- (110)-oriented orthorhombic CaYCu2Ga4 surface (#38), 7.1 Å thick film: DFT-r2SCAN surface energy 1.22 J/m²
- Ti8Ir2Ga (C2/m): MACE-MPA-0 (machine-learned potential) shear modulus (Hill average) 44.65 GPa, Young's modulus (Hill average) 121.0 GPa, Poisson's ratio (Hill average) 0.355, longitudinal speed of sound in a polycrystal 4.984 km/s, transverse speed of sound in a polycrystal 2.362 km/s, elastic Debye temperature 315.4 K
- monoclinic In3AlN3As (#6): DFT-r2SCAN lattice constant a 5.576 Å, lattice constant b 3.513 Å, lattice constant c 7.146 Å
- CdHg4SSe4 (Imm2): SevenNet-l3i5 (machine-learned potential) volume 29.9 Å³ per atom